PdTeSe (space group C2/m, #12)
functional: LDA
density of states within about 0.2 eV of the Fermi energy: 0.461 states/eV per atom

In6Al2N7As (space group Cm, #8), indium-site magnesium (site 5 of 6), 1 out of 12
functional: PET-OMat-S (machine-learned potential)
ΔE_sub: -1.3 eV

Cu3Au-type Pd3Sn, neutral vacancy on the tin sublattice, supercell of 32 atoms
functional: PBE
mean radial shift ⟨Δr⟩ of the defect's first neighbours (negative if inward): -0.012 Å
maximum atomic displacement in the host lattice: 0.012 Å

H2Al2SO3, neutral vacancy on the sulfur sublattice in a sheet, supercell of 32 atoms
functional: HSE06@PBE
remark: doubtful
ionization energy: 5.0 eV

(1 1 0) SnGeSeTe surface (space group P4mm, #99), thickness t = 5.9 Å
functional: HSE06@PBE
remark: doubtful: the step to a band edge, which was taken from another method's bands, may not hold here
calculated direct band gap: 1.305 eV

SnGeSi2O8 (space group C2, #5)
functional: r2SCAN
remark: doubtful: it includes the strain energy of another functional's geometry
mixing energy relative to GeSiO4 and SnSiO4 in the C2221 structure: 0.767 meV atom⁻¹

3R-CaSi2 (space group R-3m)
functional: vdW-DF
density of states within about 0.2 eV of the Fermi energy: 0.225 states/eV per atom
Fermi velocity averaged over the Fermi surface: 3.944 10⁵ m/s

GeSi3C3Sn (space group P3m1, #156)
functional: PET-OMAD-S (machine-learned potential)
G_Hill: 71.21 GPa
Hill-averaged Young's modulus: 182.3 GPa
C11: 221.6 GPa
C12: 86.17 GPa
C13: 84.47 GPa
C33: 302.6 GPa

Ta2C (space group Pbcn, #60)
functional: RPBE
density of states within about 0.4 eV of the Fermi energy: 0.355 states/eV per atom

In2GaSb3 (space group Imm2), (010) surface, 6.8 Å film
functional: PBE+D3
γ_surf: 0.6 J m⁻²

WMoSe2Te2 (space group Pmn2_1, #31), 2D sheet, 1 layer thick
functional: PBE
remark: doubtful: it includes the strain energy of another functional's geometry
ΔHf: -0.3 eV/atom

(1 0 1) CoNiSi4 surface (space group P4/mmm, #123), thickness t = 12.3 Å
functional: PBEsol
average distance from each atom to its closest neighbor: 2.286 Å
extent of the slab's atomic coordinates along the surface normal: 10.65 Å
min. internuclear distance: 2.253 Å

HfMoZrTi2N5 (space group Cm, #8)
functional: RPBE
remark: doubtful: it includes the strain energy of another functional's geometry
ΔHf: -1.2 eV/atom

zinc-blende SiGe (space group F-43m), Ga substituting for Si, 1 in 16
functional: GFN1-xTB (tight binding)
calculated maximum gap around the Fermi energy: 0.333 eV
calculated HOMO-LUMO gap: 0.000 eV
lab value: Si0.5Ge0.5 (alloy, amorphous): optical gap 1.45 eV (film, hydrogenated a-Si,Ge:H, about 50 at.% Ge, glow discharge, Tauc plot)

Heusler Ni2MnSn
functional: PBEsol
a-axis length: 5.962 Å
mass density: 9.123 g/cm^3
average distance from each atom to its closest neighbor: 2.582 Å
min. internuclear distance: 2.582 Å
lab value: a = 6.052 Å (L2_1)

(0 0 1) Ba2SnO4 surface (space group I4/mmm, #139), thickness t = 20.2 Å
functional: WC
electron affinity χ: 1.0 eV

PtNiSi2 (space group Pmn21), neutral Pt vacancy, 32-atom cell
functional: PBE
mean radial shift ⟨Δr⟩ of the defect's first neighbours (negative if inward): -0.110 Å
maximum atomic displacement in the host lattice: 0.261 Å

WMn2B4 (space group Immm)
functional: PBE
calculated Eg: 0.0 eV

rock-salt CsF (space group Fm-3m), (110) surface, 4.3 Å film
functional: PBE+D3
γ_surf: 0.4 J m⁻²

Ge2PBr, neutral vacancy on the germanium sublattice (5-fold site) in a sheet, biaxial strain ε∥ = +2%, cell size 32 atoms
functional: PBEsol
remark: doubtful
electron affinity χ: 5.3 eV

wurtzite AlP (space group P6_3mc, #186), neutral hydrogen interstitial defect, supercell size: 36 atoms, chemical potential limit: P-rich
functional: LDA
remark: doubtful: it includes the strain energy of another functional's geometry
formation energy E_f: 1.8 eV

2H-SnS2, 2D sheet, 1 layer thick
functional: HSE03
calculated direct band gap: 2.494 eV
lab value: bulk SnS2 (CdI2 type (C6), P-3m1): smallest direct gap 2.88 eV (direct transition, optical absorption)

YGe3 (space group C2/c, #15), yttrium-site lutetium, 1 out of 8
functional: PBEsol
density of states within about 0.4 eV of the Fermi energy: 0.328 states/eV per atom

(1 0 0) anti-Ruddlesden-Popper Sr4Sb2O surface, thickness t = 9.9 Å
functional: PBE+D4
electron affinity χ: 2.3 eV